(111) face of bare aluminum, ordered monolayer of the thiol C6H6S (R-SH → RS* + ½ H2, R = phenyl), 4.15 molecules per nm², 2 per cell by rev-vdW-DF2 (remark: this kind of calculation missed its lab check) → monolayer height, measured from the uncoated surface's highest atom to the molecules' highest atom with H omitted 5.7 Å
surface reaction Hf(NH)I3* + H* ⟶ Hf(NH)I2* + HI* on the Hf/N-terminated HfN(100) slab by harmonic transition-state theory on rev-vdW-DF2 (remark: this method missed its lab check on barriers; freeing the products takes more than this barrier; a reactant or product has no intact minimum) → log₁₀(k_1/s⁻¹), forward step, per site with θ = 1 for each adsorbed reactant, T = 200 °C -17.6, log₁₀(k_1/s⁻¹), forward step, per site with θ = 1 for each adsorbed reactant, T = 300 °C -12.2, log₁₀(k_1/s⁻¹), forward step, per site with θ = 1 for each adsorbed reactant, T = 400 °C -8.4
surface step Ir(CH2CHCH2)3* + O* → Ir(CH2CHCH2)2(CH2CCH2)* + OH* on an Ir(211) slab carrying 7.7 preadsorbed O atoms per nm², 1.82 nm² cell by harmonic transition-state theory on optB88-vdW//rev-vdW-DF2 (remark: the same calculation in rev-vdW-DF2 missed its lab check on clean surfaces' barriers; the surface itself rearranges; the layer rearranges into a higher form than its reference, and a lower one may exist; may be too fast, as any rise to the separated fragments isn't counted) → log₁₀(k_1/s⁻¹), forward step, per site with θ = 1 for each adsorbed reactant, T = 200 °C -0.4, log₁₀(k_1/s⁻¹), forward step, per site with θ = 1 for each adsorbed reactant, T = 300 °C 1.6, log₁₀(k_1/s⁻¹), forward step, per site with θ = 1 for each adsorbed reactant, T = 400 °C 3.0
4H-silicon carbide in P6_3mc, no. 186, Mg-C pair (Mg_Si–C_i), 4H polytype, charge -1, spin 1/2, on the quasi-cubic site of Si, about Cs symmetry, nucleus: C with 4 Si at 1.86 to 1.90 Å, 3.03 Å from the atom with the most spin, mean of 2 alike by HSE06 → A_iso(¹³C) 11.5 MHz, b(¹³C) (where A∥ = a + 2b) 1.83 MHz, N↑ − N↓ in the atom's Voronoi cell 0.017 electrons, integrated s spin density inside the atomic PAW sphere 0.002 electrons, PAW-sphere p spin population of the atom 0.008 electrons
α-quartz SiO2(10-10) with 7.6 vicinal silanols per nm², after adsorbing 1.5 HCl per nm², 1.31 nm² cell by r2SCAN+rVV10 (remark: from a provisional projection) → bond-averaged Cl-H ICOHP for added Cl atoms with H coordination number 1 -7.26 eV, ICOBI-derived mean bond order of Cl–H bonds formed by added Cl having 1 H in the first coordination shell 0.77
wet-etch step in which aqueous HF2⁻ cleaves the SiC or SiCO model cluster SiF3-C(SiH3)3 at the Si-C bond, 3 further explicit waters, etchant at 1 mol/L, associative path by LC-ωPBE-D3(BJ)/SMD//B3LYP-D4 (remark: this method missed its lab check) → relative Gibbs energy of the pre-reactive complex (25 °C, separated reactants as zero) 35.1 kJ mol⁻¹, free energy of intermediate 1 (adduct) at 25 °C with respect to the separated reactants 5.2 kJ mol⁻¹, Gibbs free energy of TS2 (Si–F bond formation with H transfer) relative to the separated reactants at 25 °C 19.3 kJ mol⁻¹, ΔG of the second intermediate vs. separated reactants (adduct, 25 °C) 11.0 kJ mol⁻¹, free energy of the third intermediate, with the bond cleaved and a new group attached to the centre, with respect to the isolated reactants at 25 °C 94.4 kJ mol⁻¹, ΔG_PC relative to isolated reactants (T = 25 °C) -104.0 kJ mol⁻¹
amorphous InZnO_x (In/Zn = 2/1), In atom (bonded to 6 O; 2.71 Å from the defect) at two interstitial H from a split H2 (charge 0; as one H on metal and a hydroxyl; the metals nearest to either H are Zn at 1.6 Å, Zn at 2.4 Å, In at 2.5 Å, Zn at 2.6 Å and In at 2.7 Å) by r²SCAN (remark: such values missed their lab check, which had only other elements; a learned potential made the glass) → C_Q(¹¹⁵In) -204 MHz, electric field gradient asymmetry parameter 0.59
TaC in Fm-3m, interstitial Re by r²SCAN → Re Bader charge 0.37 e, μ(Re) 0 μ_B, relaxation volume 27.0 Å^3, minimum Re-C distance 1.97 Å, minimum Re-Ta distance 2.25 Å
w-Zn0.67Mg0.33O(0001) capacitor (Pd(111) electrodes, shorted, V = 0), 8 cation planes thick, ordered alloy with zigzag chains of the rarer cation, fcc Pd strained to fit the film, abrupt single-domain model by PBEsol on r2SCAN+rVV10 geometries (remark: the same calculation in HSE06 missed its lab check; sensitive to spin) → electron Schottky barrier height with polarization pointing away from the interface 0.34 eV, conduction-band offset from the electrode Fermi level (P toward the interface) 0.54 eV, φ_Bp at the interface where P points from the electrode into the film 1.28 eV, p-type Schottky barrier with polarisation pointing towards the interface 1.08 eV
polar Pca2_1 Hf0.5Zr0.5O2(001) slab between the (110) faces of two tungsten electrodes shorted together, 8 cation planes thick, ordered alloy, bcc W strained to fit the film, abrupt single-domain model, polarization counted from cubic fluorite, with Mo in place of the metal of the electrode's first plane at its top interface, polarized toward the top interface by LDA on r2SCAN+rVV10 geometries (remark: the same calculation in HSE06 missed its lab check) → electron Schottky barrier height with polarization pointing away from the interface 1.22 eV, conduction-band offset from the electrode Fermi level (P toward the interface) 1.31 eV, φ_Bp at the interface where P points from the electrode into the film 2.78 eV, p-type Schottky barrier with polarisation pointing towards the interface 2.69 eV
gaseous MoCp(OH)2, name: (cyclopentadienyl)dihydroxomolybdenum by binary-encounter-Bethe (BEB) theory on G0W0 levels//ωB97X-D3(BJ) (remark: not checked against measurements; a ground state's spin is unsure) → peak electron-impact TICS 22.8 Å², peak position of the electron-impact ionization cross section 74 eV
BN, recoiling N atom, hexagonal BN structure, bonded to 3 B, 192-atom cell at 0 K, at r2SCAN+rVV10's lattice, kicked along [-0.1 -0.52 0.62 1], 77° from pointing at a bonded neighbour, on a line that passes 1.2 Å from the B atom 3.0 Å ahead, one trajectory after a recoil of 24.8 eV by r2SCAN molecular dynamics → displacement of the primary knock-on atom from its lattice site at 25.64 fs 2.74 Å, displacement of the primary knock-on atom from its lattice site at 38.74 fs 2.82 Å, displacement of the primary knock-on atom from its lattice site at 58.81 fs 3.04 Å, displacement of the primary knock-on atom from its lattice site at 88.11 fs 2.80 Å, displacement of the primary knock-on atom from its lattice site at 130.6 fs 2.71 Å
reaction H2* + Cl* → HCl* + H* on Si-terminated CoSi2(111) precovered with 9.9 Cl per nm², 1.12 nm² cell by harmonic transition-state theory on RPBE//rev-vdW-DF2 (remark: the surface itself rearranges; the layer rearranges into a lower form than its reference; the layer has a lower arrangement that the search missed; the barrier may be too high, as the path starts above the reactants' lowest state; may include a further rebuilding of the surface) → log₁₀(k_1/s⁻¹), forward step, per site with θ = 1 for each adsorbed reactant, T = 200 °C -16.1, log₁₀(k_1/s⁻¹), forward step, per site with θ = 1 for each adsorbed reactant, T = 300 °C -11.5, log₁₀(k_1/s⁻¹), forward step, per site with θ = 1 for each adsorbed reactant, T = 400 °C -8.3, log10 of the reverse reaction rate per site in s⁻¹ at unit coverages and 300 °C -14.3
Si/Ce co-substituted Pca2₁ HfO2 (Si on 3.12% of cation sites, Ce on 3.12% of cation sites), stress-free, one quasi-random Hf30SiCeO64 cell, single domain, axis 1 the long one and 3 along the polarization as counted from fluorite by r²SCAN (remark: not checked against measurements) → stiffness matrix element C44 83 GPa, stiffness matrix element C55 73 GPa, stiffness matrix element C66 110 GPa
Cl added to a threefold-coordinated C atom (bonded to three Si) near the 4H-SiC(0001)–Al2O3 interface, 1.1 Å into the 4H-SiC from interface 2, the C face, (000-1), of 4H-SiC against Al2O3 by r²SCAN (remark: one site in one model; shallow levels aren't counted; a lower structure may be missing; the passivant doesn't stay bonded at the defect; the defect moves or rebonds away from this site; its depth differs with its charge) → favoured charge state with the Fermi energy at the 4H-SiC VBM -1 e, stable defect charge in the n-type limit (E_F = E_CBM) of 4H-SiC -2 e
diffusion of the interstitial F along the coincidence interface of Al-terminated θ-CuAl2(001) with O-terminated α-quartz SiO2(0001), matched at 3:5 surface cells, rotated by 15°, SiO2 strained by 3.5% and -0.4% by r²SCAN (remark: this method missed its lab check; an idealized interface) → migration barrier along [010] 1.83 eV, migration barrier along [-100] 1.83 eV, excess migration barrier over bulk for the easiest direction 1.57 eV, migration barrier in the easiest direction minus the bulk's, plus the segregation energy -0.27 eV